Compound; Space group; System; Method; Density of states within about 0.2 eV of the Fermi level [states/eV per atom]
monoclinic CoNi3Ge2Si2; Pm, no. 6; -; r²SCAN; 0.287
monoclinic Sn4PbGe3; Pm, no. 6; -; PBE; 0.101
orthorhombic PtCo2Al6; Immm, no. 71; -; r²SCAN; 0.574
Re3S4Se2; -; isolated sheet; PBEsol; 0.367